Simulation summary

LAK on r²SCAN geometries predicts that an O atom (bonded to 1 Ga and 3 Zn; 3.48 Å from the defect) at interstitial H (charge -1; as H on metal; nearest metals Zn at 1.7 Å, Zn at 1.7 Å, Zn at 2.8 Å, Zn at 3.1 Å and Ga at 3.2 Å) in non-crystalline Ga-Zn oxide of metal composition Ga:Zn = 1:1 (remark: such values missed their lab check; a learned potential made the glass; usually not the lowest form at this charge) has an electric quadrupole coupling constant C_Q of the O-17 nucleus of 2.43 MHz. PBE0-D3(BJ)//ωB97X-D3(BJ) predicts that the vapor-phase conversion of SiBr(CH3)3 and Al(CH3)3 into Si(CH3)4 and Al(CH3)2Br by exchange of ligands (remark: not checked against measurements) has a ΔrH(298 K) of -62.4 kJ mol⁻¹.